Calculated properties

In₂SbAs (space group P-4m2, no. 115)
functional: r²SCAN+rVV10
elongation of the equilibrium crystal habit: 1
particle flatness (Wulff model): 1
area fraction of the dominant facet family in the Wulff shape: 64 %
average surface energy γ_avg of the Wulff particle: 0.60 J/m²
nanoparticle formation energy (size 5 nm): -0.106 eV/atom
sphericity of the Wulff shape: 0.92

Sc₅SeS₄ (space group R-3m, no. 166)
functional: r²SCAN
elongation of the equilibrium crystal habit: 1
particle flatness (Wulff model): 1
area fraction of the dominant facet family in the Wulff shape: 100 %
average surface energy γ_avg of the Wulff particle: 0.597 J/m²
nanoparticle formation energy (size 5 nm): -1.947 eV/atom
sphericity of the Wulff shape: 0.81

RbNa₅As₂ (space group Immm, no. 71)
functional: r²SCAN+rVV10
elongation of the equilibrium crystal habit: 1.05
particle flatness (Wulff model): 1.1
area fraction of the dominant facet family in the Wulff shape: 26 %
average surface energy γ_avg of the Wulff particle: 0.37 J/m²
nanoparticle formation energy (size 5 nm): -0.388 eV/atom
sphericity of the Wulff shape: 0.94

BiSc₆Te₅ (space group C2/m, no. 12)
functional: r²SCAN+rVV10
elongation of the equilibrium crystal habit: 1
particle flatness (Wulff model): 1.002
average surface energy γ_avg of the Wulff particle: 0.58 J/m²
nanoparticle formation energy (size 5 nm): -1.085 eV/atom
sphericity of the Wulff shape: 0.81

Ti₃RuO₈ (space group Immm, no. 71)
functional: r²SCAN
elongation of the equilibrium crystal habit: 1.69
particle flatness (Wulff model): 1.13
area fraction of the dominant facet family in the Wulff shape: 36 %
average surface energy γ_avg of the Wulff particle: 0.952 J/m²
nanoparticle formation energy (size 5 nm): -2.659 eV/atom
sphericity of the Wulff shape: 0.85

HfCuGeAs (space group P4/nmm)
functional: r²SCAN
elongation of the equilibrium crystal habit: 1.02
particle flatness (Wulff model): 1
area fraction of the dominant facet family in the Wulff shape: 39.2 %
average surface energy γ_avg of the Wulff particle: 1.26 J/m²
nanoparticle formation energy (size 5 nm): -0.393 eV/atom
sphericity of the Wulff shape: 0.94

MgCd3Se4 (space group P-43m)
functional: r²SCAN+rVV10
elongation of the equilibrium crystal habit: 1
particle flatness (Wulff model): 1
area fraction of the dominant facet family in the Wulff shape: 91 %
average surface energy γ_avg of the Wulff particle: 0.525 J/m²
nanoparticle formation energy (size 5 nm): -0.787 eV/atom
sphericity of the Wulff shape: 0.92

YBiO₄ (space group P2/c, no. 13)
functional: r²SCAN
elongation of the equilibrium crystal habit: 1.16
particle flatness (Wulff model): 1.03
area fraction of the dominant facet family in the Wulff shape: 39 %
average surface energy γ_avg of the Wulff particle: 0.98 J/m²
nanoparticle formation energy (size 5 nm): -2.102 eV/atom
sphericity of the Wulff shape: 0.91

PrIrCl (space group P-3m1, no. 164)
functional: r²SCAN+D4
elongation of the equilibrium crystal habit: 1
particle flatness (Wulff model): 13.05
area fraction of the dominant facet family in the Wulff shape: 86 %
average surface energy γ_avg of the Wulff particle: 0.22 J/m²
sphericity of the Wulff shape: 0.38

SbTeSe4 (space group P2/m)
functional: r²SCAN+rVV10
remark: with most of the surface rearranged
elongation of the equilibrium crystal habit: 1.15
particle flatness (Wulff model): 1.78
area fraction of the dominant facet family in the Wulff shape: 39 %
average surface energy γ_avg of the Wulff particle: 0.28 J/m²
nanoparticle formation energy (size 5 nm): -0.022 eV/atom
sphericity of the Wulff shape: 0.86

Zr₂Al₃ (space group Fdd2, no. 43)
functional: r²SCAN
elongation of the equilibrium crystal habit: 1.04
particle flatness (Wulff model): 1.03
area fraction of the dominant facet family in the Wulff shape: 27 %
average surface energy γ_avg of the Wulff particle: 1.881 J/m²
nanoparticle formation energy (size 5 nm): -0.303 eV/atom
sphericity of the Wulff shape: 0.97

Na₁₂Cd₇In (space group R-3, no. 148)
functional: r²SCAN+rVV10
elongation of the equilibrium crystal habit: 1.27
particle flatness (Wulff model): 1
average surface energy γ_avg of the Wulff particle: 0.40 J/m²
nanoparticle formation energy (size 5 nm): 0.039 eV/atom
sphericity of the Wulff shape: 0.94